Simulation summary

When the gas-phase dissociation Si(vinyl)F2 → Si(vinyl)F + F is calculated with PBE0-D3(BJ)//ωB97X-D3(BJ) (remark: not checked against measurements), the bond dissociation energy at 0 K is 5.05 eV.
We ran r2SCAN+rVV10 on a single Ru adatom at a B step (with a triangular microfacet), with Ge in every third site of its edge, of Ru(0001) (remark: this method missed its lab check on barriers; the adatom is metastable, as it's lower once it enters or rearranges the surface; the program warned about an electronic state; functionals disagree on its spin; the slab's magnetism may be an artefact; the added element's arrangement is assumed) and found that its activation energy for adatom hopping on the upper terrace is 0.636 eV, its step-edge diffusion barrier (hopping along the step's foot) is 0.719 eV, its step-down diffusion barrier via the hopping mechanism, relative to the upper-edge site is 0.560 eV, its excess energy of the hop-down transition state over the terrace-hop transition state is 0.410 eV, its step-down diffusion barrier via atomic exchange, relative to the upper-edge site is 0.068 eV and its Ehrlich–Schwoebel barrier for exchange (step-descent saddle energy minus terrace saddle energy) is -0.082 eV.
We ran optB88-vdW//r2SCAN+rVV10 on the reaction [C4H10O3P]H* + MoCl5 → [C4H10O3P]MoCl4* + HCl at a full inhibitor layer of butylphosphonic acid (bound by BuPO3H2 + OH* → PC4H10O3* + H2O; 4.5 per nm²), less one molecule per cell, on hydroxylated m-ZrO2(-111) with 4.5 bridging OH/nm² (1.33 nm² surface unit cell) (remark: not checked against measurements; an unconfirmed saddle; the reference layer relaxed to a lower form) and found that its transition-state energy relative to the separated reactants is -0.01 eV and its E_a from the adsorbed state is 0.90 eV.
We ran DFT (r2SCAN) on S at the Σ7 (321) symmetric tilt boundary with a [-111] tilt axis in bcc molybdenum (solute in interstitial positions, 2.69 per nm² of boundary area) and found that its minimum S-Mo distance is 2.35 Å, its Bader charge on the sulfur solute is -1.22 e and its additional expansion perpendicular to the boundary plane vs. the clean boundary is 0.31 Å.
When the aqueous-phase Ge–Ge cleavage reaction of GeH2(OH)-GeH3 (a cluster model for Ge) with F⁻ (3 extra explicit H2O, [etchant] = 1 M, second alternative to the lowest path found, associative) is calculated with r2SCAN-D4/SMD//B3LYP-D4 (remark: this method missed its lab check; rough, as a constrained structure stands in for a saddle; ωB97M-V's barriers for Ge and SiGe are far above those from measured etch rates), the Gibbs free energy of activation ΔG‡ at 25 °C for the greatest climb from the reactants or any previously reached minimum is 119.1 kJ/mol.
When CH2C(CH)O adsorbed on Cu(111) is calculated with rev-vdW-DF2, the shortest adsorbate-to-substrate C–Cu bond distance is 1.97 Å, the shortest adsorbate-to-substrate O–Cu bond distance is 2.03 Å, the max. C-H bond length (adsorbate) is 1.11 Å, the longest C–C bond in the adsorbed species is 1.46 Å and the C-O bond length of the adsorbed species is 1.34 Å.
When the polar dissociation of an isolated CF3SF5 molecule to SF5CF2⁺ and F⁻ by electron impact (parent molecule: trifluoromethylsulfur pentafluoride) is calculated with PBE0-D3(BJ)//ωB97X-D3(BJ) (remark: not checked against measurements), the thermodynamic threshold energy at 0 K is 11.00 eV.
When a Cl atom (bonded to Nb; accepting 2 H bonds from N; one of 5 alike) of intact adsorbed NbCl5 on β-Si3N4(0001) surface with 6.0 NH2 and 6.0 NH groups per nm² (θ = 0.67 nm⁻²) is calculated with r2SCAN ΔSCF on r2SCAN+rVV10 geometries (remark: its lab check passed, but had no case like this; less sure, as electrons probably drifted into a level that the hole pulls down), the Cl 2p3/2 binding energy (referenced to the vacuum level of the adsorbate-free surface, calibrated to one measured line) is 203.07 eV.
When wurtzite ZnO with Cd on 8.33% of the cation sites (stress-free, one quasi-random Zn44Cd4O48 cell) is calculated with r2SCAN+rVV10, the mean Zn charge state from Bader partitioning, positive for electron loss is 1.29 e, the mean Cd charge state from Bader partitioning, positive for electron loss is 1.21 e and the mean O charge state from Bader partitioning, positive for electron loss is -1.28 e.
We ran r2SCAN-D4//PBE0-D3(BJ) on the gas-phase reaction SiMe3(NHSiMe3) + NH3 → SiMe3(NH2) + SiMe3(NH2) (remark: not checked against measurements) and found that its ΔH_rxn at 298 K is 15.5 kJ/mol.
When the etch step (*Si)(*SiH)2SiH + H2(g) → (*SiH)2SiH2 + *SiH (H2 breaking the Si-Si back bond) on Si(110), with one H on each top Si atom (1.25 nm² cell) is calculated with r2SCAN+rVV10 (remark: its k-points omit Γ, so the gap may be too wide), the theoretical E_g of the thin slab before reaction, surface states included is 2.07 eV, the theoretical E_g of the thin slab at the TS, surface states included is 1.75 eV and the theoretical energy gap E_g of the thin slab with its surface states after reaction, before product desorption is 2.11 eV.
We ran DFT (LDA) on wurtzite Al0.75Sc0.25N doped with Ge (12.5% of cation sites), charge-compensated by cation vacancies (4.17% of cation sites) (no applied stress, one SQS realization with cell contents Al28Sc12Ge6N48, uniformly poled (one domain)) (remark: the same calculation in r2SCAN+rVV10 missed its lab check) and found that its 33 component of the piezoelectric strain tensor d is 15.7 pm/V, its 31 component of the piezoelectric strain tensor d is -5.2 pm/V, its 15 component of the piezoelectric strain tensor d is -3.3 pm/V and its effective thin-film piezoelectric constant d33,f, clamped in plane, along c is 10.45 pm/V.
When a Be atom occupying a Mg lattice site (Be_Mg) in magnesia [#225] is calculated with r2SCAN with HSE06 band edges + a polaron self-interaction correction (remark: such peaks were too low in GaN), the peak photon energy emitted if electron capture by the +1 charge state is radiative is 4.44 eV.
We ran transition-state theory on CCSD(T)//PBE0-D3(BJ) on the gas-phase reaction Zr(NMe2)4 + HF → ZrF(NMe2)3 + HNMe2 (remark: not checked against measurements; the reactants first form a complex; the barrier from the reactants' complex may be much higher) and found that its log10 of the pseudo-first-order rate coefficient (s⁻¹) at 300 °C under 100 Pa of the co-reactant is 6.5 and its log10 of the pseudo-first-order rate coefficient (s⁻¹) at 400 °C under 100 Pa of the co-reactant is 5.9.
We ran hybrid DFT (HSE06) on a Zn atom occupying a Si lattice site (Zn_Si) in 4H-silicon carbide (4H polytype, charge -1, spin 1/2, on the hexagonal site of Si, about Cs symmetry, nucleus: C with 3 Si at 1.85 to 1.86 Å and 1 Zn at 2.17 Å, with the most spin) and found that its A_iso(¹³C) is 52.6 MHz, its ¹³C anisotropic hyperfine parameter b (A∥ = a + 2b) is 45.4 MHz, its site spin magnetisation (Voronoi-cell integration) is 0.482 electrons, its net s-electron spin within the atom's projector augmented-wave sphere is 0.016 electrons and its p-orbital spin population in the atom's PAW sphere is 0.258 electrons.
When the reaction AlH2* + NiCl2* → AlH2Cl* + NiCl* on Al/Ni-terminated NiAl(110) is calculated with optB88-vdW//rev-vdW-DF2 (remark: this method puts whole depositions too far uphill), the Δ_rE for separately adsorbed species is -0.37 eV.